DFT results

GeHf<sub>5</sub>N<sub>8</sub> in Pm, V<sub>N</sub><sup>0</sup> center (site 8 of 8), periodic cell with 28 atoms | GGA-PBEsol | average nearest-neighbor outward relaxation at the defect site: 0.013 angstrom | greatest distance moved by any host atom: 0.133 angstrom